DFT results

compound & symmetry & theory & density of states within about 0.2 eV of the Fermi level [states/eV per atom] \\
\hline
TiNbGa$_2$As$_2$ & P4mm, #99 & rev-vdW-DF2 & 0.495 \\
TiCu$_5$ & F$\bar{4}$3m, #216 & BEEF-vdW & 0.713 \\